DFT results

formula & symmetry & method & result \\
\hline
Rb$_2$CdICl$_3$ & Immm & PET-MAD-S 1.6 (machine-learned potential) & highest zone-center phonon frequency of the computed cell 213.4 1/cm \\
scheelite-type LuVO4 & I41/a & PBEsol & highest zone-center phonon frequency of the computed cell 825.6 1/cm \\
InGa7Se8 & P-42m & PET-OMat-S (machine-learned potential) & highest zone-center phonon frequency of the computed cell 256.3 1/cm \\
Na$_2$Sr$_6$BiSbO$_{12}$ & R-3 & PBE & highest zone-center phonon frequency of the computed cell 592.6 1/cm; energy of mixing ΔE$_{mix}$ (reference states: NaSr$_3$BiO$_6$ and NaSr$_3$SbO$_6$, both in space group R-3c) 1.375 meV atom⁻¹ \\
ordered HgTe$_{0.25}$Se$_{0.75}$ & P-43m & PBE & highest zone-center phonon frequency of the computed cell 148.0 1/cm; energy of mixing ΔE$_{mix}$ (reference states: HgSe and HgTe, both in space group F-43m) 8.234 meV atom⁻¹ \\
ordered Si$_{0.875}$Ge$_{0.125}$ & Cm & GFN1-xTB (tight binding) & highest zone-center phonon frequency of the computed cell 442.8 1/cm; mixing energy relative to Ge and Si in the P63/mmc structure -50.22 meV atom⁻¹ \\
ordered Na$_{0.25}$Li$_{0.75}$H & Pm-3m & r2SCAN & highest zone-center phonon frequency of the computed cell 1162 1/cm; energy of mixing ΔE$_{mix}$ (reference states: NaH and LiH, both in space group Fm-3m) 55.10 meV atom⁻¹ \\
ordered In$_{0.75}$Ga$_{0.25}$Sb & P-43m & rev-vdW-DF2 & highest zone-center phonon frequency of the computed cell 168.8 1/cm; energy of mixing ΔE$_{mix}$ (reference states: InSb and GaSb, both in space group F-43m) 9.86 meV atom⁻¹ \\